Simulation summary

Cr1 F6 Rb2 (space group No. 225) by r2SCAN+U => local magnetic moment on Cr 1.63 Bohr magnetons
Mn6NiGaN2 (space group Fm-3m) by r2SCAN => local magnetic moment on Mn 3.07 Bohr magnetons, local magnetic moment on Ni 0.82 Bohr magnetons, local magnetic moment on Ga -0.24 Bohr magnetons, local magnetic moment on N -0.05 Bohr magnetons
CoInPaS3 (space group Cmcm) by r2SCAN => local magnetic moment on Co 1.70 Bohr magnetons, local magnetic moment on Pa -0.52 Bohr magnetons
Eu2Co2O2SeS (space group P3m1) by r2SCAN => local magnetic moment on Se -0.13 Bohr magnetons, local magnetic moment on S -0.14 Bohr magnetons
MoNi9Sn2 (space group P4/mmm) by r2SCAN => local magnetic moment on Mo 0.27 Bohr magnetons
Cl6 Gd1 Rh1 (space group No. 5) by r2SCAN+rVV10 => local magnetic moment on Gd 6.94 Bohr magnetons
Cs3AgMn2Cl9 (space group P-3m1) by r2SCAN+U+rVV10 => local magnetic moment on Ag -0.19 Bohr magnetons, local magnetic moment on Mn 4.31 Bohr magnetons
Cr1 Fe3 (space group No. 223) by r2SCAN => local magnetic moment on Cr -2.42 Bohr magnetons, local magnetic moment on Fe 2.76 Bohr magnetons
In3 Sc12 Ti1 (space group No. 123) by r2SCAN => local magnetic moment on Ti -1.16 Bohr magnetons
MnCu5Al6 (space group Immm) by r2SCAN => local magnetic moment on Mn 2.41 Bohr magnetons
Ni2 O6 Pa1 (space group No. 12) by r2SCAN+U => local magnetic moment on Ni 0.74 Bohr magnetons
Cl6 Cs2 Li1 Ti1 (space group No. 71) by r2SCAN+U+rVV10 => local magnetic moment on Ti 0.84 Bohr magnetons
Mn2 Pd9 Sn1 (space group No. 123) by r2SCAN => local magnetic moment on Mn 4.17 Bohr magnetons
1T-MnSe2 (space group P-3m1) by r2SCAN+rVV10 => local magnetic moment on Mn 3.33 Bohr magnetons, local magnetic moment on Se -0.17 Bohr magnetons; vs experiment: MnSe2 (pyrite, Pa-3): ordered moment 5 μB (for Mn)
La2Mg4CoPd (space group Amm2) by r2SCAN => local magnetic moment on Co 1.65 Bohr magnetons
Cl6 Pu1 Ti1 (space group No. 12) by r2SCAN+U+rVV10 => local magnetic moment on Pu 4.72 Bohr magnetons, local magnetic moment on Ti 0.84 Bohr magnetons
Ag2 Br8 Mn1 Sr1 (space group No. 10) by r2SCAN+U+rVV10 => local magnetic moment on Ag -0.23 Bohr magnetons, local magnetic moment on Mn 4.31 Bohr magnetons
Ca2 F5 O2 (space group No. 65) by r2SCAN => local magnetic moment on O 0.32 Bohr magnetons
Al2 Ce1 (space group No. 227) by r2SCAN => local magnetic moment on Ce 0.95 Bohr magnetons; vs experiment: ordered moment 0.8 μB (for Ce, approximate amplitude of sinusoidally modulated moment (spin density wave))
F6 K1 Mo1 V1 (space group No. 149) by r2SCAN+U => local magnetic moment on V 2.28 Bohr magnetons, local magnetic moment on Mo -1.76 Bohr magnetons
EuAl2Se2S2 (space group Cccm) by r2SCAN+rVV10 => local magnetic moment on Eu 6.91 Bohr magnetons
Ga2 Sb1 Sr5 (space group No. 140) by r2SCAN => local magnetic moment on Ga 0.09 Bohr magnetons, local magnetic moment on Sb 0.05 Bohr magnetons
Br12 Ce2 Tl5 (space group No. 12) by r2SCAN+U => local magnetic moment on Ce 1.01 Bohr magnetons
Am1 Ba2 Co1 Cu2 O7 (space group No. 47) by r2SCAN+U => local magnetic moment on Cu -0.15 Bohr magnetons, local magnetic moment on Co 2.00 Bohr magnetons, local magnetic moment on Am 5.20 Bohr magnetons
Am1 O16 V4 Y3 (space group No. 21) by r2SCAN => local magnetic moment on Am 5.40 Bohr magnetons
Ag2 O7 Pt2 (space group No. 227) by r2SCAN => local magnetic moment on Pt 0.14 Bohr magnetons
Ni6 Pd1 V1 (space group No. 123) by r2SCAN => local magnetic moment on V -0.44 Bohr magnetons, local magnetic moment on Pd 0.10 Bohr magnetons
Eu1 Fr1 O2 (space group No. 194) by r2SCAN => local magnetic moment on Eu 6.04 Bohr magnetons, local magnetic moment on O -0.11 Bohr magnetons
Ni3 Se4 Ta1 (space group No. 215) by r2SCAN => local magnetic moment on Ni 0.80 Bohr magnetons, local magnetic moment on Se 0.10 Bohr magnetons
Al2 Cr1 Ru3 (space group No. 65) by r2SCAN => local magnetic moment on Cr 1.56 Bohr magnetons
Na3Pu2VSe6 (space group C2/m) by r2SCAN => local magnetic moment on Pu 4.67 Bohr magnetons, local magnetic moment on V 2.33 Bohr magnetons
Co1 Na2 O8 Ra1 V2 (space group No. 147) by r2SCAN+U => local magnetic moment on Co 2.62 Bohr magnetons, local magnetic moment on V 0.04 Bohr magnetons